{"formula": "SiC (silicon carbide)", "sg": "P6₃mc, hexagonal", "case": "quadruple Shockley stacking fault (4SSF) (4,4) on the (0001) plane, 4H polytype, Zhdanov numbers counted towards the Si face", "xc": "LDA on r²SCAN geometries", "electron potential-energy step across the fault, towards the cation face [eV]": -0.250}